Simulation summary

Within r2SCAN+rVV10, Ge2SeTe (space group P21/m) (+1.2% shear strain between [010] and [100]) is found to have an energy relative to the unstrained cell of 0.608 meV/atom and a shear stress of 0.626 GPa.
Within PBEsol, W3Mo3Co7 (space group R3m) (+3% uniaxial strain along [0001], other dimensions held) is found to have a computed band gap of 0.00 eV.
WReS₂Se₂ (space group #156) was studied in rev-vdW-DF2, where its energy of formation equals -0.49 eV per atom.
zinc-blende HgSe (at 2 gigapascals) was studied in PBEsol, where its computed band gap equals 0.00 eV. As measured, HgSe (F-43m) at ambient pressure has a band gap of 0.0 eV (zero-gap material).
Within mBJ, Al2AsSb (space group Cm) (+1.6% biaxial strain in the (100) plane) is found to have a computed band gap of 1.19 eV.
Al₄P₃As (space group #38) was studied in PBE, where its bulk modulus equals 79 GPa.
Within LDA, CrSe₂ (space group #164) is found to have a density of states within about 0.2 eV of the Fermi level of 0.657 states/eV per atom, a mean Fermi velocity of 3.292 10⁵ m/s, a spin polarisation near the Fermi level of 72.05 % and a largest spin moment on one atom of 2.418 μB.
Within PBE, Ti2GaAl (space group P4/mmm) (remark: without LO-TO splitting) is found to have a top optical phonon of 297 cm⁻¹.